We ran r2SCAN+rVV10 on the (131) surface of Tm2NiSn6 (space group Cmmm) (no spin) and found that its surface energy γ is 1.10 J/m^2.
When the (001) surface of Ba4Hf3O10 (space group I4/mmm) is calculated with r2SCAN meta-GGA, the surface energy γ is 0.57 J/m^2.
When a (100)-oriented cubic K₂Sn₂O₃ surface is calculated with r2SCAN+rVV10, the surface energy γ is 0.69 J/m^2.
When a (102)-oriented ZrTaP surface (space group Pnma) is calculated with r2SCAN+rVV10, the surface energy γ is 2.60 J/m^2.
When the (10-1) surface of HfNb6Mo2 (space group C2/m) is calculated with r2SCAN meta-GGA, the surface energy γ is 2.38 J/m^2.
When a (301)-oriented Bi₁₂SnO₂₀ surface (space group I23) is calculated with r2SCAN meta-GGA, the surface energy γ is 0.60 J/m^2.
We ran r2SCAN+rVV10 on a (105)-oriented Y₃SiTe₂ surface (space group Immm) and found that its surface energy γ is 0.79 J/m^2.
We ran r2SCAN meta-GGA on a (110)-oriented B11 TiAu surface and found that its surface energy γ is 1.61 J/m^2.
We ran r2SCAN meta-GGA on a (210)-oriented Cu₃AsSe₄ surface (space group Pmn2₁) and found that its surface energy γ is 0.24 J/m^2.
When the (0001) surface of CsTa(PO4)2 (space group P-3) is calculated with r2SCAN+rVV10 (remark: may be polar), the surface energy γ is 1.22 J/m^2.
We ran r2SCAN meta-GGA on a (10-11)-oriented Zr₇Ir₃ surface (space group P6₃mc) and found that its surface energy γ is 1.88 J/m^2.
We ran r2SCAN+rVV10 on the (111) surface of Na2S4O6·2H2O (space group C2) and found that its surface energy γ is 0.30 J/m^2.
When a (110)-oriented Sc₂Ni₂Sn surface (space group Cmmm) (non-spin-polarized) is calculated with r2SCAN meta-GGA, the surface energy γ is 1.53 J/m^2.
We ran r2SCAN meta-GGA on a (210)-oriented WIr₂ surface (space group Pnma) and found that its surface energy γ is 3.37 J/m^2.
When a (100)-oriented CaPt₄Ge₂ surface (space group P4₂/mnm) is calculated with r2SCAN meta-GGA, the surface energy γ is 1.26 J/m^2.
When the (110) surface of MgGa2S4 (space group I-4) is calculated with r2SCAN+rVV10, the surface energy γ is 0.75 J/m^2.
We ran r2SCAN meta-GGA on a (01-12)-oriented Al₂TiN₃ surface (space group P-3m1) and found that its surface energy γ is 1.56 J/m^2.
When a (11-21)-oriented KZnSb surface (space group P-6m2) is calculated with r2SCAN meta-GGA, the surface energy γ is 0.46 J/m^2.
When a (001)-oriented Zr₃S surface (space group P4₂/n) is calculated with r2SCAN meta-GGA, the surface energy γ is 1.67 J/m^2.
We ran r2SCAN+rVV10 on a (10-2)-oriented La₂NiGa surface (space group P2₁/m) (non-spin-polarized) and found that its surface energy γ is 1.08 J/m^2.
When a (0001)-oriented ordered Zr₀.₇₅Ti₀.₂₅Fe₂ surface (space group R3m) is calculated with r2SCAN meta-GGA, the surface energy γ is 2.44 J/m^2.
When a (10-10)-oriented Ho₂CTe surface (space group P6₃/mmc) is calculated with r2SCAN+rVV10, the surface energy γ is 1.00 J/m^2.
When a (11-22)-oriented MnVTe₃ surface (space group P-31c) is calculated with r2SCAN meta-GGA, the surface energy γ is 0.30 J/m^2.
When a (111)-oriented BaNiH₄ surface (space group Cmcm) (non-spin-polarized) is calculated with r2SCAN meta-GGA, the surface energy γ is 0.40 J/m^2.